First-principles data

Task: estimate the r²SCAN+rVV10 result for Bi2GaLa(11-21) (P6/mmm).
Answer: E_surf 0.88 J m-2